Si (space group C2/m) by r2SCAN meta-GGA => lowest optical phonon at the zone centre (negative if imaginary) 96.83 cm⁻¹
Cd2SSe (space group P-6m2) by SevenNet-0 (machine-learned potential) => lowest optical phonon at the zone centre (negative if imaginary) 49.39 cm⁻¹